DFT results

Formula  System  Functional  Remark  Minimum segregation energy over all sites, relative to the most stable bulk Rh site (negative if bound) [eV]
S impurity in a Σ3 [1-10](112) symmetric tilt boundary of FCC Rh  1.41 solute atoms per nm²  DFT-PBEsol  the same calculation in r2SCAN missed its lab check  -1.33